{"formula": "ZrSeTe", "sg": "#2", "xc": "DFT (LDA)", "remark": "doubtful: it includes the strain energy of another functional's geometry", "formation energy [eV per atom]": -1.15}
{"formula": "ZrPtGe4", "sg": "#10", "xc": "RPA@r2SCAN", "remark": "doubtful: it includes the strain energy of another functional's geometry", "formation energy [eV per atom]": -0.04}
{"formula": "hafnium germanate", "sg": "#65", "xc": "DFT (LDA)", "formation energy [eV per atom]": -2.86}
{"formula": "TiPt2Se3Te3", "sg": "#156", "xc": "rev-vdW-DF2", "remark": "doubtful: it includes the strain energy of another functional's geometry", "formation energy [eV per atom]": -0.46}
{"formula": "WMoS4", "sg": "#187", "xc": "DFT (LDA)", "formation energy [eV per atom]": -1.08}
{"formula": "Li4Ag3", "sg": "I4/mmm", "xc": "PET-OMAD-S (machine-learned potential)", "formation energy [eV per atom]": -0.17}
{"formula": "ZrTiFe2Ir2Al2", "sg": "#115", "xc": "PET-OMat-S (machine-learned potential)", "formation energy [eV per atom]": -0.73}
{"formula": "Ag7AuCd2Sb", "sg": "#8", "xc": "DFT (PBEsol)", "formation energy [eV per atom]": -0.05}
{"formula": "LiIrSn2O6", "sg": "R3", "xc": "DFT (r2SCAN)", "formation energy [eV per atom]": -1.56}
{"formula": "AgCuNiSn", "sg": "#47", "xc": "PET-OMat-S (machine-learned potential)", "formation energy [eV per atom]": 0.01}
{"formula": "FeMn4Ni4", "sg": "#139", "xc": "PET-OMat-S (machine-learned potential)", "remark": "not the ground state", "formation energy [eV per atom]": 0.01}
{"formula": "SnPt4S3Se7", "sg": "#156", "xc": "rev-vdW-DF2", "formation energy [eV per atom]": -0.38}
{"formula": "CdPb4Te5", "sg": "I4/mmm", "xc": "DFT (PBEsol)", "formation energy [eV per atom]": -0.34}
{"formula": "BiSb3Te3", "sg": "#166", "xc": "optPBE-vdW", "formation energy [eV per atom]": -0.13}
{"formula": "InGaAlSb3", "sg": "#8", "xc": "SevenNet-0 (machine-learned potential)", "formation energy [eV per atom]": -0.15}
{"formula": "Co4IrRhSi2", "sg": "#115", "xc": "DFT (r2SCAN)", "remark": "doubtful: it relaxed to a cell whose proportions differ from the given one's by over 8%", "formation energy [eV per atom]": -0.32}